Calculated properties

r²SCAN-D4//PBE0-D3(BJ) gives the gas-phase reaction Al(C2H5)2(dmap) → Al(CH3N(CH3)CHCH(CH3)O)(C2H5) + C2H6 (dmap: 1-dimethylamino-2-propoxide) (remark: not checked against measurements) a ΔH_r(T = 298 K) of 152.8 kJ/mol.